First-principles data

Within rev-vdW-DF2, the band of the Si-O stretch of OH bonded to Si (one mode per cell) at the reacting site after the step O-H* + Hf(OEt)4 → O-Hf(OEt)3* + EtOH on α-cristobalite SiO₂(101) with a single-silanol density of 4.9 nm⁻² (1.6 nm² cell) (remark: not checked against measurements; the product may have lower forms) is found to have an IR intensity per cell from the dynamic dipole normal to the surface of 52 km/mol.